Calculated properties

Ta7Nb7V7C12P2 (#1) (middle pair) was studied in LDA (remark: doubtful: it includes the strain energy of another functional's geometry), where its defect pairing energy (negative when pairing is favourable) equals -0.101 eV.
CaY2Al9 (R-3m) was studied in HSEsol, where its DOS within ~0.4 eV of E_F equals 0.374 states/eV per atom.
Within MACE-MPA-0 (machine-learned potential), Rb2Te5 (C2/m) is found to have an E_f of -0.6 eV atom⁻¹.
Br substituting for Te (6-fold site) in pilsenite (Bi4Te3) (R-3m) (1 in 12) was studied in HSE06, where its calculated energy of the lowest unoccupied state relative to the highest occupied state equals 0.000 eV.
Within HISS, a film, in (110) orientation, of PbSbO2I (about 11 Å thick (on the ordered crystal's own axes), with Br for the outermost I) is found to have a calculated direct band gap of 3.674 eV.
Within PBEsol, Cd4SnS3Te2 (#160) is found to have an incompressibility of 67 GPa.
Within MS-B86bl, BaSrSi (F-43m) is found to have an effective mass of electrons of 1.13 m_0.
A neutral titanium vacancy (site 1 of 4) in Ti9NbZn2 (#123) (24-atom cell) was studied in MVS (remark: doubtful: the average over energy may be far from the value at the Fermi level itself, and can even change the other way), where its DOS within ~0.4 eV of E_F equals 1.173 states/eV per atom.
The (10-10) surface of Ra2SrPo3 (P-3m1) (13.1 Å film) was studied in TM (remark: doubtful: the cell's symmetry or starting geometry may have kept it from a lower structure), where its valence band maximum below the vacuum level equals 3.7 eV.
Within r²SCAN+rVV10+SOC, Zn4Te3Se (I4mm) is found to have an orientationally averaged effective hole mass (harmonic average) of 0.290 m_0 and a mixing enthalpy with respect to P4/nmm ZnTe and P4/nmm ZnSe of 5.997 meV per atom.
A neutral gallium vacancy in LaGa2Ge2 (#164) (30-atom cell, from the pure elements) was studied in PBEsol, where its E_f equals 0.9 eV.
Within PBEsol, a (100)-oriented surface of HgTl4S2 (#2) (3.9 Å film) is found to have a calculated electronic band gap of 1.0 eV.